Calculated properties

Formula & Theory & Remark & Eth (thermochemical, 0 K) [eV] \\
\hline
e + SiF₂(NiPr₂) → F + SiF(NiPr₂)+ + 2e (dissociative ionization, gas phase) & ωB97M-V//ωB97X-D3(BJ) & not checked against measurements & 12.64 \\
gas-phase dissociative ionization e⁻ + MgHEt → MgH + C2H5⁺ + 2 e⁻ & CCSD(T)//ωB97X-D3(BJ) & not checked against measurements & 10.53 \\
the gas-phase dissociative ionization e⁻ + Si(SiMe3)Cl2 → SiCl2⁺ + SiMe3 + 2 e⁻ & r²SCAN-D4//ωB97X-D3(BJ) & not checked against measurements & 11.25 \\
gas-phase dissociative ionization e⁻ + InMe2(OSiMe3) → InMe(OSiMe3) + CH3⁺ + 2 e⁻ & PBE0-D3(BJ)//ωB97X-D3(BJ) & not checked against measurements & 12.53 \\